At the SCAN level, Co6Ge3Ni2Si [Pm, no. 6] (remark: doubtful: it includes the strain energy of another functional's geometry) shows an enthalpy of mixing ΔH_mix from the Pm end members Co3NiGe2 and Co3NiSi2 of 9.432 meV per atom.

According to PBE+D3, the antifluorite lithium selenide(111) surface (3.4 Å thick) has a valence band maximum below the vacuum level of 4.59 eV.

At the PET-MAD-S 1.6 (machine-learned potential) level, AsIn3PSb [Cm, no. 8] shows a formation energy per atom of -0.30 eV atom⁻¹.

At the r2SCAN meta-GGA level, a neutral V_{Zn} center in wurtzite zinc oxide (36-atom simulation cell) (remark: doubtful: the moment doesn't fit the electron count, so bands are partly filled on this k-mesh) shows a net spin magnetic moment per cell of 1.851 μB and a largest on-site spin moment of 0.236 μB.

At the PBE+D3(BJ) level, a (11-20)-oriented surface of SnPbGe2 (tin lead germanide) [P3m1, no. 156] (8.9 Å thick) (remark: doubtful: it includes the strain energy of another functional's geometry) shows a surface energy of 0.60 J m-2.

At the r2SCAN meta-GGA level, a (11-20)-oriented surface of In2GaAl2As5 (indium gallium aluminum arsenide) [R3m, no. 160] (8.3 Å thick) shows a theoretical energy gap of 1.48 eV.

According to DFT (PBEsol), the titanium diantimonide(101) surface [I4/mcm, no. 140] (8.7 Å thick) has a mean nearest-neighbor separation of 2.776 Å, a film thickness measured between the outermost atomic centers of 7.168 Å and a shortest nearest-neighbor distance of 2.746 Å.

According to r2SCAN+rVV10, a neutral Mg-on-Sn antisite (site 2 of 2) in MgSn3O4 [Pmm2] (32-atom cell, from the pure elements) (remark: doubtful: it includes the strain energy of another functional's geometry) has an E_f of -2.02 eV.

At the DFT (PBEsol) level, a Se_{Cl} center (site 1 of 2) in ordered NaCl0.75Br0.25 [Immm, no. 71] (16.7% Se-doped, under -0.75% (100) epitaxial strain) (remark: doubtful) shows a net spin magnetic moment per cell of 1 μB and a largest on-site spin moment of 0.761 μB.

At the DFT (PBE) level, a (10-10)-oriented surface of Ni-Cd-Sn compound NiCdSn2 [P-3m1, no. 164] (14.6 Å thick) (remark: doubtful: it includes the strain energy of another functional's geometry) shows a surface energy of 0.61 J m-2.

According to DFT-LDA, a neutral Se vacancy in a sheet of GaSe (64-atom cell) has a valence band maximum below the vacuum level of 5.61 eV.

According to DFT (PBEsol), TiAlO3 (titanium aluminum oxide) [R3c, no. 161] has a unit-cell edge length a of 4.954 Å, a length of lattice vector c of 13.31 Å, a ρ of 4.328 g/cm^3, a mean nearest-neighbor separation of 1.897 Å and an average distance from Al to its 6 nearest neighbors of 1.929 Å.

According to DFT (PBEsol), the AsCdCs4P(11-20) surface [R3m, no. 160] (15.5 Å thick) has a surface energy of 0.22 J m-2.

According to r2SCAN meta-GGA, AlAs3In5N2Sb [P1, no. 1] has a density of electronic states g(E) within roughly 0.4 eV on either side of the Fermi level of 0.078 states/eV per atom.

At the MACE-MPA-0 (machine-learned potential) level, DyLaRu6B4 (dysprosium lanthanum ruthenium boride) [P6/mmm, no. 191] shows a mean atomic volume of 13.6 Å^3/atom.

According to r2SCAN+D3(BJ), a 2D form of SSe3SnTi [Pm, no. 6] (thickness of 2 layers) has a density of electronic states g(E) within roughly 0.2 eV on either side of the Fermi level of 0.181 states/eV per atom.